Computed values

Task: estimate the r2SCAN meta-GGA result for triclinic Si₁₀O₁₉ (space group P1).
Answer: electron effective mass for density of states calculations 1.19 m_0, electron effective mass in the lightest direction 0.39 m_0, vertical energy gap from the conduction band edge to the next band up 0.69 eV, density of states effective mass of holes m_dh 1.29 m_0, lowest hole effective mass in any crystal direction 0.38 m_0 and separation ΔE between the top valence band and the next lower band at the hole band edge 1.41 eV

Q: What does r2SCAN meta-GGA give for triclinic La₂Cd₃Sn₃O₁₂ (space group P-1)?
A: The electron effective mass for density of states calculations is 0.29 m_0, the electron effective mass in the lightest direction is 0.28 m_0, the heaviest principal electron mass is 0.31 m_0, the vertical energy gap from the conduction band edge to the next band up is 2.59 eV, the density of states effective mass of holes m_dh is 3.01 m_0 and the lowest hole effective mass in any crystal direction is 0.82 m_0.

Q: What does r2SCAN meta-GGA give for beta-Ge3N4 (space group P63/m)?
A: The electron effective mass for density of states calculations is 0.26 m_0, the electron effective mass in the lightest direction is 0.24 m_0, the heaviest principal electron mass is 0.28 m_0, the vertical energy gap from the conduction band edge to the next band up is 1.40 eV, the density of states effective mass of holes m_dh is 5.79 m_0 and the lowest hole effective mass in any crystal direction is 1.37 m_0.

Task: estimate the r2SCAN+rVV10 result for tetragonal Mg₄ReN₅ (space group I4/m).
Answer: electron effective mass for density of states calculations 0.76 m_0, electron effective mass in the lightest direction 0.25 m_0, heaviest principal electron mass 0.66 m_0, vertical energy gap from the conduction band edge to the next band up 1.24 eV, density of states effective mass of holes m_dh 1.00 m_0 and lowest hole effective mass in any crystal direction 0.50 m_0

Q: What does r2SCAN+rVV10 give for PtSe2 (space group P63mc)?
A: The electron effective mass for density of states calculations is 0.73 m_0, the electron effective mass in the lightest direction is 0.21 m_0, the heaviest principal electron mass is 0.24 m_0, the vertical energy gap from the conduction band edge to the next band up is 1.25 eV, the density of states effective mass of holes m_dh is 1.47 m_0 and the lowest hole effective mass in any crystal direction is 0.37 m_0.

Q: What does r2SCAN meta-GGA give for trigonal CaCd₂P₂ (space group P-3m1)?
A: The electron effective mass for density of states calculations is 0.18 m_0, the electron effective mass in the lightest direction is 0.15 m_0, the heaviest principal electron mass is 0.39 m_0, the vertical energy gap from the conduction band edge to the next band up is 0.14 eV, the density of states effective mass of holes m_dh is 0.92 m_0 and the lowest hole effective mass in any crystal direction is 0.45 m_0.

Task: estimate the r2SCAN+rVV10 result for trigonal InGaPS (space group P-3m1).
Answer: electron effective mass for density of states calculations 0.15 m_0, electron effective mass in the lightest direction 0.10 m_0, heaviest principal electron mass 0.20 m_0, vertical energy gap from the conduction band edge to the next band up 1.05 eV, density of states effective mass of holes m_dh 1.68 m_0 and lowest hole effective mass in any crystal direction 0.16 m_0

Task: estimate the r2SCAN+rVV10 result for CdI2-type GeI₂.
Answer: electron effective mass for density of states calculations 0.42 m_0, electron effective mass in the lightest direction 0.25 m_0, heaviest principal electron mass 1.60 m_0, vertical energy gap from the conduction band edge to the next band up 0.46 eV, density of states effective mass of holes m_dh 5.01 m_0 and lowest hole effective mass in any crystal direction 1.02 m_0